CaTe2 [Pnnm]; r2SCAN+rVV10; atomic volume 36 Å³/atom
monoclinic InTi4N5 [C2/m]; r²SCAN; crystal density 5.55 g/cm^3; signed distance to the hull of all other phases (positive above) 39 meV atom⁻¹; crystal binding energy relative to isolated atoms 6.06 eV per atom; density of states at the Fermi energy 0.31 per eV per atom
tetragonal Be3WN4 [I-42m]; HSE06 with spin-orbit coupling where it matters, at 300 K; HSE06 hole DOS mass 1.66 m_e
tetragonal Cu2MgGeSe4 [I-4]; a learned potential, on slabs that it relaxed and DFT didn't; weighted surface energy ⟨γ⟩ from the Wulff construction (slabs optimised with an ML potential, not with DFT) 0.64 J m-2; relative area of the predominant {hkl} family on the equilibrium crystal shape (ECS), from MLIP-optimized slabs without DFT reoptimization 32 %; Wulff shape flatness (MLIP-relaxed slabs, no DFT relaxation) 1; elongation of the equilibrium crystal shape from slabs relaxed with a machine-learned potential rather than DFT 1.06; Wulff shape sphericity (MLIP-relaxed slabs, no DFT relaxation) 0.96
tetragonal CuNi15Th16N32 [I4/m]; r²SCAN; atomic volume 13 Å³/atom
hexagonal Sc3Ti2Si3 [P6_3/mcm]; r²SCAN; crystal density 3.68 g/cm^3; signed distance to the hull of all other phases (positive above) 13 meV atom⁻¹; crystal binding energy relative to isolated atoms 5.23 eV per atom; density of states at the Fermi energy 0.67 per eV per atom
monoclinic Yb2CrO6 [C2/c]; PBEsol; PBEsol Eg of the non-f bands at the Hubbard-I valence 1.8 eV
orthorhombic Th2CuAl [Amm2]; r²SCAN; G-modulus 25 GPa; Young modulus 67 GPa